Calculated properties

Within SevenNet-0 (machine-learned potential), orthorhombic Ir1 O3 Sr2 in Immm is found to have a ΔEf of -1.97 eV/atom.

Within HSE06+D3(BJ), monoclinic ordered Zr0.25Ti0.75Te3 in Cm (remark: doubtful: it includes the strain energy of another functional's geometry) is found to have a ΔEf of -0.65 eV/atom.

Within DFT-LDA, V4Ni2Pd in Cmmm (remark: doubtful: it includes the strain energy of another functional's geometry) is found to have a ΔEf of -0.12 eV/atom.

Within r²SCAN, orthorhombic Au1 Pd2 Zr2 in Cmcm is found to have a ΔEf of -0.72 eV/atom.

Experiment gives ZrTiO4 (Pbcn) a formation enthalpy of -2024.1 kJ/mol, or -3.4964 eV/atom (298 K). orthorhombic ordered Zr0.5Ti0.5O2 in Pmn2_1 was studied in WC (remark: doubtful: it includes the strain energy of another functional's geometry), where its ΔEf equals -3.20 eV/atom.

Within r²SCAN+rVV10, hexagonal ordered VCl1.5Br1.5 in P-62m (remark: doubtful: it includes the strain energy of another functional's geometry) is found to have a ΔEf of -1.49 eV/atom.

Ti6Ta2Mo in P-3 was studied in N12 (remark: doubtful: it includes the strain energy of another functional's geometry), where its ΔEf equals 0.03 eV/atom.

monoclinic Ge5 Se12 Sn1 in C2 was studied in PET-OMat-S+D3(BJ) (machine-learned potential), where its ΔEf equals -0.23 eV/atom.

Within HSE, orthorhombic Pb4 S1 Se4 Sr1 in Immm is found to have a ΔEf of -0.93 eV/atom.

Within r²SCAN, tetragonal Cr1 Mn2 Ni1 in P4/mmm (remark: doubtful: it includes the strain energy of another functional's geometry) is found to have a ΔEf of -0.05 eV/atom.

orthorhombic Pd1 Pt3 Ti4 in Fmm2 was studied in r²SCAN, where its ΔEf equals -0.90 eV/atom.

In6AlP5Sb2 in R3m was studied in r²SCAN+rVV10, where its ΔEf equals -0.27 eV/atom.

Within r²SCAN, rhombohedral ordered Ir3Te0.5S1.5 in R3 is found to have a ΔEf of 0.20 eV/atom.

LaAg2Al2 in P4/nmm was studied in HSE (remark: doubtful: it includes the strain energy of another functional's geometry), where its ΔEf equals -0.39 eV/atom.

Within HSE, tetragonal Co1 Pt4 in I4/m (remark: doubtful: it includes the strain energy of another functional's geometry) is found to have a ΔEf of -0.27 eV/atom.

Experimentally, PtO2 (phase not stated) has a formation enthalpy of -133.3 kJ/mol. Within r²SCAN, CaCl2-type PtO2 is found to have a ΔEf of -0.63 eV/atom.